Simulation summary

When tetragonal Ta₅V (P4/mmm) (+3% [110] uniaxial strain, lateral dimensions fixed) is calculated with HSE06, the calculated band gap is 0.00 eV. When CaAuZn2 (R3m) is calculated with HSE06, the calculated band gap is 0.00 eV. When CdInGaSe2Te2 (C2) (at 2 GPa) is calculated with LDA, the calculated band gap is 0.88 eV. When orthorhombic Br₄FrRb₃ (Cmmm) is calculated with r²SCAN, the calculated band gap is 4.67 eV. When orthorhombic AlPt₃Ta (Cmcm) (at the lattice parameters of TaAlRu₃) is calculated with HSE06, the calculated band gap is 0.00 eV. When trigonal Cd₄Pb₂SSe₅ (P3m1) (at the lattice parameters of Cd₄Hg₂SSe₅) is calculated with PBE0+SOC, the calculated band gap is 1.70 eV. When tetragonal B₄Ga₃P₇ (I4̄m2) (at a pressure of 6 GPa) is calculated with HSE06, the calculated band gap is 0.99 eV. We ran HSEsol on W2Cr3Si (Amm2) and found that its calculated band gap is 0.00 eV.